{"compound": "monoclinic HfO2", "system": "calcium–carbon complex (Ca_Hf–C_O), charge 0, spin 1, on the O site with 3 Hf at a mean 2.08 Å, about C1 symmetry, nucleus: O with 4 Hf at 2.10 to 2.28 Å, 2.57 Å from the atom with the most spin", "method": "HSE06", "isotropic ¹⁷O hyperfine coupling a [MHz]": -13.3, "axial ¹⁷O hyperfine coupling b (A∥ = a + 2b) [MHz]": -3.09, "quadrupole coupling eQVzz/h of ¹⁷O [MHz]": -1.10, "field-gradient asymmetry η": 0.43, "net spin on the atom (in its Voronoi cell) [electrons]": 0.044, "net s spin on the atom (in its PAW sphere) [electrons]": 0.003}
{"compound": "gas-phase dissociation Mg(SiMe3)Cl → MgCl + SiMe3", "method": "B2GP-PLYP-D3(BJ)//ωB97X-D3(BJ)", "remark": "not checked against measurements", "bond dissociation energy at 0 K [eV]": 2.38}
{"compound": "rutile MgF2", "space_group": "P42/mnm", "system": "interstitial Ru", "method": "HSE06", "remark": "a lower state may be missing; less sure for a partly filled d or f shell; the host's gap may be too narrow; this method missed its lab check", "transition level above valence band (0/-1) [eV]": 8.41, "transition level below conduction band (0/-1) [eV]": 1.06, "transition level above valence band (-1/-2) [eV]": 8.90, "transition level below conduction band (-1/-2) [eV]": 0.57}
{"compound": "gaseous Si(NH2)(NMe2)3", "system": "name: aminotris(dimethylamino)silane", "method": "binary-encounter-Bethe (BEB) theory on G0W0 levels//ωB97X-D3(BJ)", "remark": "not checked against measurements", "total electron-impact ionization cross section at 10 eV [Å²]": 0.845, "total electron-impact ionization cross section at 12 eV [Å²]": 2.08, "total electron-impact ionization cross section at 15 eV [Å²]": 5.03, "total electron-impact ionization cross section at 20 eV [Å²]": 12.1, "total electron-impact ionization cross section at 30 eV [Å²]": 22.3, "total electron-impact ionization cross section at 50 eV [Å²]": 30.7}
{"compound": "polar orthorhombic (Pca21) Hf0.25Zr0.75O2 with Sc on 6.25% of the cation sites and compensating vacancies on 1.56% of the O sites", "system": "stress-free, one quasi-random Zr23Hf7Sc2O63 cell", "method": "r²SCAN+rVV10", "mean polar displacement of the anions from their fluorite sites [Å]": 0.272}
{"compound": "cubic MgO", "space_group": "Fm-3m", "system": "vacancy–nitrogen complex (V_O–N_O), charge +2, spin 1/2, about C2 symmetry, nucleus: Mg with 4 O at 1.96 to 2.09 Å and 1 N at 2.07 Å, 2.07 Å from the atom with the most spin, mean of 2 alike", "method": "HSE06", "quadrupole coupling eQVzz/h of ²⁵Mg [MHz]": -9.45, "field-gradient asymmetry η": 0.82, "net spin on the atom (in its Voronoi cell) [electrons]": -0.008, "net s spin on the atom (in its PAW sphere) [electrons]": -0.002, "net p spin on the atom (in its PAW sphere) [electrons]": -0.002}
{"compound": "nitrided SiO2 on the polar faces of 4H-SiC", "system": "Si atom (bonded to 4 C at 1.85 to 1.93 Å; 1.8 Å from the defect's centre; 1.4 Å into the 4H-SiC from the interface at the C face (000-1) of 4H-SiC) at a C dangling bond (backed by three Si) (charge 0; spin moment 1 μB; 1.0 Å into the 4H-SiC from the interface at the C face (000-1) of 4H-SiC) in a stack", "method": "HSE06 ΔSCF", "remark": "atoms' shifts narrowly missed their lab check; one small model of the interface; the mean of any spin-split line; the frozen core made Si's shifts 12% too large in test molecules", "core-level Si 2p binding-energy shift (relative to the mean line inside the 4H-SiC without the defect) [eV]": 0.23}
{"compound": "an extra Co atom in amorphous Hf2Si2O5N2", "system": "charge +2, mean over cells", "method": "PBEsol on r²SCAN geometries", "remark": "not checked against measurements; a learned potential made the glass", "barrier to migrate 10 Å from its lowest site [eV]": 2.35}
{"compound": "SiO2(101) (α-cristobalite, 4.9 single silanols/nm²)", "system": "band of the O-H stretch of hydrogen-bonded OH bonded to Si (one mode per cell) at the reacting site after the step O-H* + HfCp(NMe2)3 → O-Hf(NMe2)3* + CpH, 1.6 nm² surface cell", "method": "r²SCAN+rVV10", "remark": "not checked against measurements; the product may have lower forms", "infrared intensity (per cell, field normal to the surface) [km/mol]": 670}
{"compound": "Si(111) surface with each topmost Si atom bonded to one Br atom", "system": "etch step (*Si)3SiBr + H2O(g) → (*Si)3Si(OH) + HBr(g) (H2O replacing Br), cell area 1.15 nm²", "method": "HSE06-D3(BJ)//r²SCAN+rVV10 with a ωB97M-V cluster correction", "remark": "not checked against measurements", "adsorption energy before reaction (negative if bound) [eV]": -0.14, "reaction energy (from the separated reactants to the separated products) [eV]": 0.18, "reaction energy (from the separated reactants to the adsorbed products, before desorption) [eV]": -0.13, "desorption energy of the gaseous product [eV]": 0.31}
{"compound": "the reaction Al(iPr-amd)* → Al* + iPr-amd* on Al-terminated NiAl(100)", "system": "iPr-amd: N,N'-diisopropylacetamidinate", "method": "r²SCAN+rVV10//rev-vdW-DF2", "remark": "the same calculation in rev-vdW-DF2 missed its lab check", "activation barrier from the adsorbed reactant [eV]": 0.72}
{"compound": "MgZnO2 (Pmc2₁) with Mo replacing 3.12% of the Zn atoms, a dopant density of 6.6×10²⁰ cm⁻³", "system": "ordered alloy, periodic array of neutral dopants, at the undoped r2SCAN lattice, site symmetry 1, no spin-orbit coupling", "method": "TASK on r²SCAN geometries", "remark": "not checked against measurements; another form is close in energy, and other methods may prefer it; its carriers are neither clearly free nor bound", "computed mean energy of the third-lowest majority-spin impurity band in the gap (above the valence band edge) [eV]": 3.45, "computed bottom of the third-lowest majority-spin impurity band in the gap (above the valence band edge) [eV]": 3.40, "computed top of the third-lowest majority-spin impurity band in the gap (above the valence band edge) [eV]": 3.46, "filling of the third-lowest majority-spin impurity band in the gap [%]": 100, "share on Mo of the third-lowest majority-spin impurity band in the gap [%]": 69, "share on Mo's neighbors of the third-lowest majority-spin impurity band in the gap [%]": 22}